First-principles data

r2SCAN+rVV10 predicts that the reaction [C7H5O2]* + HfCl4 → Cl* + [C7H5O2]HfCl3* at a full inhibitor layer of benzoic acid (bound by PhCOOH + OH* → C7H5O2* + H2O; 5.0 per nm²), less one molecule per cell, on amorphous HfO2 with 6.7 OH per nm² (1.19 nm² cell) (remark: not checked against measurements; an unconfirmed saddle; one patch of a glass that a learned potential made) has a transition-state energy relative to the separated reactants of -0.06 eV and an activation energy Ea referenced to the adsorbed state of 0.46 eV.
r2SCAN+rVV10 predicts that the reaction Ru(tmm)(CO)3 → C7H5O3Ru* + H* (by C-H scission; Ru(tmm)(CO)3 = tricarbonyl(trimethylenemethane)ruthenium) at a full inhibitor layer of butanethiol (bound by BuSH → C4H9S* + ½ H2; 6.1 per nm²), less one molecule per cell, on bare W(110) (1.48 nm² cell) (remark: not checked against measurements; the reference layer relaxed to a lower form) has a transition-state energy relative to the separated reactants of 1.19 eV, an activation energy Ea referenced to the adsorbed state of 1.77 eV, a shift of the transition-state energy by the inhibitor, inhibited less uninhibited surface, each at its best site of 6.96 eV and a reaction energy to the adsorbed products, relative to the separated reactants of 0.06 eV.